Calculated properties

## magnesium at the Σ7 (321)[-111] symmetric tilt grain boundary in fcc rhodium, 1 solute atom per 0.81 nm²
DFT (r2SCAN) results
remark: not checked against measurements; the host has moments that may be an artifact
surface segregation energy from a substitutional site in bulk Rh, solute left at its as-cleaved site (negative if bound): -0.40 eV

## interfacial Mg in the Rh(111)/N-TiN(111) coincidence interface (N-terminated TiN), solute coverage 1 atom per 1.00 nm², 16:13 coincidence cell, 13.9° rotation, TiN strained -0.4% and -0.4%
DFT (r2SCAN) results
remark: not checked against measurements; an idealized interface, with no sites tried inside the TiN; the host has moments that may be an artifact
E_seg,FS (solute, bulk Rh substitutional site to TiN fracture surface, negative if bound): -1.76 eV